{"compound": "cubic BAs", "system": "antisite arsenic on the boron sublattice paired with antisite arsenic on the boron sublattice, charge state 0", "method": "DFT-r2SCAN", "remark": "such values missed their lab check, which had only other elements; one k-point can split like atoms by about 0.3 eV", "initial-state contribution to the B 1s XPS binding-energy shift from the pristine crystal, averaged over 2 atoms 3.0 Å from the defect centre [eV]": 0.12, "initial-state contribution to the B 1s XPS binding-energy shift from the pristine crystal, averaged over 2 atoms 3.2 Å from the defect centre [eV]": -0.12, "initial-state B 1s core-level binding energy shift relative to the pristine crystal for an atom 3.8 Å from the defect center [eV]": 0.16, "initial-state contribution to the B 1s XPS binding-energy shift from the pristine crystal, averaged over 2 atoms 3.9 Å from the defect centre [eV]": 0.11}